Relaxed structures from a DFT study of the ligand transfer F* + AlCl3 → Cl* + AlFCl2, which hands Cl to a top In atom (originally bonded to 6 F) on InF3(01-12)

They can include metastable forms and reference structures, such as a clean host or a free molecule. Learned potentials proposed many of the starting structures, and made any amorphous part.

A slab (AlCl3F72In24), relaxed in r2SCAN+rVV10 with the first 24 atoms held:
100
Lattice="11.4597 0 0 5.7299 10.2496 0 0 0 27.5" pbc="T T F"
F 4.925 1.24 6.003
F 10.655 1.24 6.003
F 7.801 6.435 6
F 13.531 6.436 6
F 10.554 8.828 6.565
F 16.284 8.828 6.565
F 7.689 9.105 6.56
F 13.419 9.105 6.56
F 5.389 3.709 6.727
F 11.118 3.709 6.727
F 2.524 3.971 6.723
F 8.254 3.971 6.723
In 0.406 0.037 7.272
In 6.136 0.037 7.272
F 1.966 1.437 7.312
F 7.696 1.437 7.312
In 3.796 2.465 7.317
In 9.526 2.465 7.317
In 6.662 5.218 7.319
In 12.392 5.218 7.319
F 4.825 6.239 7.313
F 10.555 6.239 7.314
In 9 7.645 7.278
In 14.73 7.645 7.277
F 4.715 0.982 8.472
F 10.475 1.006 8.487
F 7.567 6.733 8.462
F 13.284 6.722 8.461
F 9.611 8.43 9.107
F 15.373 8.358 9.123
F 6.772 9.569 9.127
F 12.468 9.554 9.12
F 9.428 3.337 9.194
F 3.746 3.352 9.196
F 12.368 4.279 9.169
F 6.573 4.41 9.254
F 2.988 0.881 10.542
F 11.546 6.741 10.458
F 8.733 0.857 10.583
F 5.945 1.747 10.648
F 14.531 5.894 10.591
F 8.709 5.943 10.694
F 5.873 6.792 10.653
F 11.666 1.759 10.751
In 9.789 7.659 11.02
In 4.087 2.546 11.092
In 9.795 2.561 11.104
In 12.671 5.097 11.068
In 15.502 7.654 11.093
In 6.942 10.236 11.103
In 12.658 10.235 11.085
In 6.902 5.101 11.247
F 10.797 4.322 11.509
F 13.627 8.445 11.451
F 16.595 9.358 11.537
F 8.025 8.55 11.636
F 10.878 9.319 11.642
F 2.315 3.443 11.66
F 8.005 3.418 11.668
F 5.095 4.231 11.736
F 10.118 6.906 12.935
F 1.529 0.674 13.05
F 7.139 0.705 13.019
F 4.321 1.692 12.989
F 12.97 5.917 12.96
F 4.318 6.81 12.978
F 9.894 1.885 13.086
F 7.173 5.754 13.244
F 12.002 3.499 13.645
F 14.932 9.269 13.63
F 6.498 3.284 13.967
F 9.295 9.338 14.306
F 6.133 8.715 14.369
F 3.41 3.915 14.521
F 12.323 8.616 14.567
In 7.851 0.035 14.846
F 9.123 4.265 14.81
In 13.082 4.886 14.781
In 10.489 7.734 14.75
In 15.791 7.75 14.82
In 4.819 2.386 14.871
In 10.518 2.736 14.893
In 7.493 10.18 14.963
In 7.113 4.895 15.17
F 11.415 6.016 15.322
F 11.541 1.034 15.471
F 14.265 6.445 15.454
F 6.067 0.849 15.57
F 3.113 1.411 15.6
F 8.849 1.673 15.618
F 5.643 6.35 15.569
F 8.58 6.983 15.552
F 11.977 3.663 16.134
F 14.78 9.074 16.117
F 5.634 3.68 16.254
F 10.29 8.054 16.83
Cl 7.341 9.107 17.217
Al 8.763 7.341 17.38
Cl 7.869 5.23 17.523
Cl 9.156 7.425 19.46

A slab (AlCl3F72In24), relaxed in r2SCAN+rVV10 with the first 24 atoms held:
100
Lattice="11.4597 0 0 5.7299 10.2496 0 0 0 27.5" pbc="T T F"
F 4.925 1.24 6.003
F 10.655 1.24 6.003
F 7.801 6.435 6
F 13.531 6.436 6
F 10.554 8.828 6.565
F 16.284 8.828 6.565
F 7.689 9.105 6.56
F 13.419 9.105 6.56
F 5.389 3.709 6.727
F 11.118 3.709 6.727
F 2.524 3.971 6.723
F 8.254 3.971 6.723
In 0.406 0.037 7.272
In 6.136 0.037 7.272
F 1.966 1.437 7.312
F 7.696 1.437 7.312
In 3.796 2.465 7.317
In 9.526 2.465 7.317
In 6.662 5.218 7.319
In 12.392 5.218 7.319
F 4.825 6.239 7.313
F 10.555 6.239 7.314
In 9 7.645 7.278
In 14.73 7.645 7.277
F 4.716 0.982 8.473
F 10.471 1.002 8.487
F 7.568 6.726 8.462
F 13.289 6.719 8.46
F 9.602 8.431 9.106
F 15.365 8.371 9.122
F 6.767 9.569 9.133
F 12.477 9.574 9.126
F 3.733 3.335 9.204
F 9.433 3.329 9.199
F 12.365 4.28 9.172
F 6.579 4.373 9.228
F 11.548 6.737 10.436
F 8.736 0.848 10.629
F 2.988 0.875 10.569
F 14.525 5.895 10.594
F 5.852 6.787 10.59
F 5.941 1.752 10.673
F 8.72 5.94 10.673
F 11.662 1.742 10.761
In 9.795 7.655 11.018
In 4.079 2.546 11.112
In 9.798 2.563 11.114
In 12.668 5.101 11.072
In 15.499 7.653 11.087
In 6.941 10.222 11.111
In 12.652 10.236 11.105
In 6.895 5.099 11.191
F 13.618 8.438 11.444
F 10.803 4.319 11.527
F 10.852 9.342 11.609
F 16.601 9.342 11.578
F 2.304 3.444 11.677
F 8.008 3.426 11.657
F 5.078 4.252 11.694
F 8.03 8.54 11.651
F 10.222 6.905 12.907
F 4.327 1.773 13.045
F 12.984 5.892 12.977
F 4.336 6.834 12.98
F 1.537 0.672 13.058
F 7.066 0.661 13.071
F 9.897 1.901 13.1
F 7.134 5.816 13.132
F 11.993 3.483 13.682
F 14.834 9.239 13.654
F 6.5 3.414 13.939
F 9.304 9.328 14.391
F 6.103 8.784 14.459
F 3.441 3.971 14.643
In 13.067 4.882 14.806
In 10.326 7.6 14.819
In 15.768 7.765 14.828
F 12.13 8.623 14.78
In 4.891 2.485 14.911
In 10.516 2.697 14.93
In 13.491 10.225 14.904
F 9.106 4.214 14.975
In 7.534 10.219 14.977
In 7.172 5.067 15.111
F 8.413 6.852 15.192
F 11.394 5.974 15.383
F 11.599 1.045 15.546
F 14.223 6.473 15.452
F 3.175 1.44 15.611
F 8.878 1.575 15.615
F 5.601 6.37 15.594
F 6.083 0.948 15.661
F 11.985 3.639 16.164
F 14.744 9.05 16.154
F 5.834 3.777 16.267
F 10.076 7.875 16.947
Cl 7.306 9.151 17.3
Cl 7.886 5.533 17.699
Al 8.697 7.536 17.917
Cl 9.152 7.845 19.925

A slab (AlCl3F72In24), relaxed in r2SCAN+rVV10 with the first 24 atoms held:
100
Lattice="11.4597 0 0 5.7299 10.2496 0 0 0 27.5" pbc="T T F"
F 4.925 1.24 6.003
F 10.655 1.24 6.003
F 7.801 6.435 6
F 13.531 6.436 6
F 10.554 8.828 6.565
F 16.284 8.828 6.565
F 7.689 9.105 6.56
F 13.419 9.105 6.56
F 5.389 3.709 6.727
F 11.118 3.709 6.727
F 2.524 3.971 6.723
F 8.254 3.971 6.723
In 0.406 0.037 7.272
In 6.136 0.037 7.272
F 1.966 1.437 7.312
F 7.696 1.437 7.312
In 3.796 2.465 7.317
In 9.526 2.465 7.317
In 6.662 5.218 7.319
In 12.392 5.218 7.319
F 4.825 6.239 7.313
F 10.555 6.239 7.314
In 9 7.645 7.278
In 14.73 7.645 7.277
F 4.721 0.97 8.474
F 10.485 1.014 8.489
F 7.547 6.734 8.458
F 13.27 6.734 8.454
F 9.614 8.368 9.144
F 15.364 8.366 9.12
F 12.467 9.52 9.098
F 6.803 9.574 9.112
F 3.703 3.265 9.242
F 9.45 3.375 9.182
F 6.637 4.337 9.2
F 12.335 4.321 9.199
F 8.693 0.913 10.473
F 8.788 5.948 10.631
F 14.482 5.908 10.593
F 5.86 6.82 10.557
F 11.567 6.768 10.567
F 3.026 0.877 10.689
F 5.912 1.758 10.721
F 11.667 1.774 10.723
In 12.658 10.233 11.033
In 9.783 2.569 11.074
In 6.939 5.142 11.118
In 12.654 5.096 11.121
In 15.499 7.642 11.087
In 9.797 7.676 11.115
In 6.93 10.244 11.072
In 4.086 2.574 11.215
F 13.63 8.452 11.426
F 5.081 4.345 11.524
F 16.577 9.364 11.502
F 10.801 4.294 11.6
F 7.992 8.549 11.624
F 10.866 9.381 11.632
F 2.297 3.453 11.727
F 8.023 3.479 11.693
F 7.283 0.747 12.915
F 4.277 6.697 12.945
F 1.418 0.649 13.045
F 9.903 1.828 13.021
F 7.316 6.04 12.984
F 12.973 5.812 13.073
F 10.168 6.985 13.057
F 4.279 2.022 13.26
F 14.925 9.146 13.571
F 12.038 3.4 13.74
F 6.209 3.8 13.783
F 6.044 8.476 14.24
F 9.133 9.261 14.229
F 12.225 8.587 14.453
F 9.143 4.228 14.733
In 13.553 10.183 14.738
In 15.686 7.614 14.797
In 10.452 2.632 14.861
In 12.953 4.846 14.923
In 7.306 5.223 14.887
In 7.285 9.976 14.866
In 10.361 7.774 14.964
In 5.047 2.699 15.114
F 3.3 3.827 15.184
F 6.099 0.936 15.263
F 11.379 0.881 15.395
F 8.774 1.592 15.539
F 5.59 6.25 15.549
F 14.185 6.39 15.535
F 8.563 6.771 15.5
F 11.415 6.12 15.552
F 2.891 1.153 15.796
F 14.717 8.996 16.06
F 11.767 3.615 16.198
F 6.492 3.836 16.233
F 4.67 1.965 17.098
Cl 10.67 9.103 17.13
Cl 7.409 9.24 17.174
Al 3.535 0.639 17.38
Cl 3.039 1.056 19.367

A slab (AlCl3F72In24), relaxed in r2SCAN+rVV10 with the first 24 atoms held:
100
Lattice="11.4597 0 0 5.7299 10.2496 0 0 0 27.5" pbc="T T F"
F 4.925 1.24 6.003
F 10.655 1.24 6.003
F 7.801 6.435 6
F 13.531 6.436 6
F 10.554 8.828 6.565
F 16.284 8.828 6.565
F 7.689 9.105 6.56
F 13.419 9.105 6.56
F 5.389 3.709 6.727
F 11.118 3.709 6.727
F 2.524 3.971 6.723
F 8.254 3.971 6.723
In 0.406 0.037 7.272
In 6.136 0.037 7.272
F 1.966 1.437 7.312
F 7.696 1.437 7.312
In 3.796 2.465 7.317
In 9.526 2.465 7.317
In 6.662 5.218 7.319
In 12.392 5.218 7.319
F 4.825 6.239 7.313
F 10.555 6.239 7.314
In 9 7.645 7.278
In 14.73 7.645 7.277
F 4.737 0.998 8.484
F 10.449 0.985 8.473
F 7.556 6.721 8.461
F 13.298 6.729 8.462
F 9.639 8.36 9.126
F 15.334 8.43 9.109
F 6.744 9.569 9.129
F 12.492 9.552 9.122
F 3.7 3.342 9.191
F 9.476 3.352 9.196
F 6.635 4.286 9.171
F 12.304 4.403 9.249
F 8.712 0.886 10.53
F 5.818 6.76 10.46
F 3 0.868 10.588
F 8.799 5.908 10.6
F 11.605 6.797 10.645
F 5.937 1.768 10.713
F 11.672 1.755 10.665
F 14.438 5.955 10.698
In 15.516 7.67 11.029
In 9.809 2.548 11.097
In 4.071 2.568 11.1
In 6.936 5.11 11.067
In 9.779 7.66 11.096
In 6.931 10.245 11.102
In 12.661 10.243 11.083
In 12.631 5.098 11.235
F 5.064 4.333 11.505
F 7.922 8.472 11.493
F 13.752 8.569 11.643
F 16.602 9.338 11.63
F 10.855 9.373 11.556
F 2.281 3.42 11.667
F 8.039 3.454 11.652
F 10.82 4.236 11.73
F 4.408 6.92 12.939
F 7.25 0.733 13.006
F 10.04 1.715 13.004
F 7.229 5.932 12.958
F 10.067 6.845 12.993
F 1.4 0.692 13.053
F 4.201 1.868 13.068
F 12.883 5.75 13.222
F 6.28 3.505 13.634
F 9.176 9.279 13.768
F 12.239 3.28 13.972
F 11.88 8.747 14.335
F 15.05 9.374 14.278
F 9.12 3.92 14.518
F 6.531 8.647 14.633
F 3.443 4.301 14.739
In 7.334 4.902 14.777
In 4.71 7.725 14.781
In 2.06 0.069 14.916
In 10.537 2.424 14.884
In 4.798 2.731 14.876
In 10.112 7.74 14.855
In 13.239 10.212 14.897
In 12.896 4.896 15.152
F 5.698 6.05 15.363
F 8.56 6.423 15.429
F 14.2 7.017 15.406
F 5.836 1.03 15.484
F 11.746 0.891 15.627
F 8.831 1.416 15.61
F 3.071 1.77 15.571
F 11.448 6.371 15.597
F 6.241 3.664 16.123
F 11.383 3.726 16.246
F 13.31 9 16.631
Cl 9.129 9.125 16.702
F 15.844 8.042 16.857
Al 14.182 7.574 17.22
Cl 13.695 5.322 17.48
Cl 14.013 7.977 19.287

A slab (AlCl3F72In24), relaxed in r2SCAN+rVV10 with the first 24 atoms held:
100
Lattice="11.4597 0 0 5.7299 10.2496 0 0 0 27.5" pbc="T T F"
F 4.925 1.24 6.003
F 10.655 1.24 6.003
F 7.801 6.435 6
F 13.531 6.436 6
F 10.554 8.828 6.565
F 16.284 8.828 6.565
F 7.689 9.105 6.56
F 13.419 9.105 6.56
F 5.389 3.709 6.727
F 11.118 3.709 6.727
F 2.524 3.971 6.723
F 8.254 3.971 6.723
In 0.406 0.037 7.272
In 6.136 0.037 7.272
F 1.966 1.437 7.312
F 7.696 1.437 7.312
In 3.796 2.465 7.317
In 9.526 2.465 7.317
In 6.662 5.218 7.319
In 12.392 5.218 7.319
F 4.825 6.239 7.313
F 10.555 6.239 7.314
In 9 7.645 7.278
In 14.73 7.645 7.277
F 4.731 0.998 8.481
F 10.45 0.991 8.48
F 7.572 6.704 8.469
F 13.295 6.707 8.469
F 9.625 8.35 9.139
F 15.361 8.374 9.121
F 6.767 9.58 9.126
F 12.494 9.571 9.117
F 3.693 3.338 9.202
F 9.486 3.366 9.191
F 6.624 4.299 9.184
F 12.336 4.289 9.184
F 11.552 6.726 10.517
F 5.845 6.764 10.511
F 3.009 0.877 10.578
F 8.733 0.881 10.601
F 8.809 5.889 10.648
F 14.537 5.907 10.614
F 5.953 1.765 10.693
F 11.7 1.751 10.684
In 4.084 2.563 11.106
In 9.841 2.565 11.083
In 6.941 5.101 11.094
In 12.692 5.097 11.074
In 9.796 7.64 11.114
In 15.53 7.659 11.086
In 6.959 10.233 11.11
In 12.665 10.238 11.089
F 7.953 8.47 11.529
F 13.66 8.46 11.464
F 8.066 3.45 11.65
F 5.087 4.305 11.561
F 10.868 9.344 11.579
F 16.614 9.356 11.579
F 2.307 3.447 11.731
F 10.919 4.221 11.711
F 4.28 1.777 13.028
F 10.031 1.794 13.022
F 7.214 5.943 12.986
F 12.989 5.925 12.972
F 4.432 6.932 13.006
F 10.17 6.892 13.034
F 7.076 0.613 13.067
F 1.466 0.658 13.07
F 6.353 3.479 13.682
F 14.88 9.285 13.698
F 9.171 9.196 13.895
F 12.063 3.515 14.263
F 9.009 4.041 14.645
F 3.563 4.192 14.553
In 4.883 2.583 14.85
In 7.164 5.018 14.847
F 6.308 8.767 14.796
In 10.38 2.515 14.916
In 13.181 5.135 14.86
In 4.446 7.878 14.866
F 12.009 8.569 14.856
In 13.386 10.111 14.92
In 2.012 0.029 14.984
In 10.121 7.647 14.968
F 5.978 0.954 15.55
F 11.728 1.055 15.533
F 3.139 1.687 15.533
F 11.37 6.041 15.481
F 5.623 6.29 15.483
F 8.469 6.472 15.498
F 14.279 6.729 15.468
F 8.718 1.501 15.581
F 6.081 3.749 16.15
F 14.791 9.128 16.18
F 13.196 4.283 16.801
Cl 9.098 9.085 16.781
F 10.746 3.305 16.853
Al 12.085 3.568 17.935
Cl 1.42 1.721 18.534
Cl 11.527 4.987 19.355
